DFT results

Q: What does AM05 give for TaVGe2Si2 (Amm2) (remark: doubtful: it includes the strain energy of another functional's geometry)?
A: The formation energy is -0.35 eV/atom.

Task: estimate the r2SCAN+SOC result for Zn$_3$Hg$_3$Se$_2$S$_4$ (Cm, #8) (remark: doubtful: it includes the strain energy of another functional's geometry).
Answer: formation energy -0.57 eV/atom

Q: What does PET-OMat-S+D3(BJ) (machine-learned potential) give for Ag$_4$Au$_4$Se$_3$S (Cm, #8) (remark: doubtful: it relaxed to a cell whose proportions differ from the given one's by over 8%)?
A: The formation energy is 0.02 eV/atom.

Q: What does DFT-r2SCAN give for ordered Ge$_{0.75}$Sn$_{0.25}$C (Pm, #6)?
A: The formation energy is 0.90 eV/atom.

Task: estimate the DFT-PBEsol result for MgGeTe2 (R-3m).
Answer: formation energy -0.43 eV/atom

Task: estimate the DFT-HSE06 result for Ag$_2$In$_2$SnSb (P$\bar{4}$m2, #115).
Answer: formation energy 0.03 eV/atom

Task: estimate the DFT-HSE06 result for ZrAuAg2 (Pmm2) (remark: doubtful: it includes the strain energy of another functional's geometry).
Answer: formation energy -0.15 eV/atom

Task: estimate the DFT-PBEsol result for LaTiBiO$_6$ (P312, #149).
Answer: formation energy -2.38 eV/atom